{"compound": "α-cristobalite SiO2(101) with 4.9 single silanols per nm²", "system": "reaction O-Ti(C5Me5)(OMe)2* + H2O → O-Ti(C5Me5)(OH)(OMe)* + MeOH (co-reactant's ligand exchange; following O-H* + Ti(C5Me5)(OMe)3 → O-Ti(C5Me5)(OMe)2* + MeOH; the grafted Ti is bonded to one O of the surface), 1.63 nm² cell", "method": "r2SCAN+rVV10", "product bond length r(Ti–O) for the newly formed bond [angstrom]": 1.92, "product bond length r(H–O) for the newly formed bond [angstrom]": 0.98}
{"compound": "(-111) surface of monoclinic ZrO2, hydroxylated with 2.3 terminal and 2.3 bridging OH plus 2.3 H2O per nm²", "system": "reaction O-H* + TiCl4 → O-TiCl3* + HCl (first ligand exchange), 1.33 nm² supercell", "method": "r2SCAN+rVV10", "remark": "other bonds change too", "product bond length r(Ti–O) for the newly formed bond [angstrom]": 1.70}